Computed values

In the lab, AuSn (P63/mmc) shows a Young's modulus of 71 GPa (δ, polycrystal, resonance). GGA-PBEsol gives δ-AuSn (#194) a density of states within about 0.2 eV of the Fermi level of 0.318 states/eV per atom, a mean Fermi velocity of 11.39 10⁵ m/s, a shear modulus (Hill average) of 23.41 GPa, a Young's modulus (Hill average) of 64.65 GPa, an elastic constant C11 of 111.0 GPa and an elastic constant C12 of 82.98 GPa.

r²SCAN gives K2Au3 (Immm) (+3.6% biaxial strain in the (001) plane) a density of states within about 0.2 eV of the Fermi level of 0.196 states/eV per atom, an energy relative to the unstrained cell of 23.90 meV/atom and a mean in-plane stress, positive in tension of 3.563 GPa.

LDA gives B82 Ni2In a density of states within about 0.2 eV of the Fermi level of 0.635 states/eV per atom.

LAK gives Re3Fe3Pd2 (#38) a density of states within about 0.2 eV of the Fermi level of 0.756 states/eV per atom, a spin polarisation near the Fermi level of -18.33 % and a largest spin moment on one atom of 2.825 μB.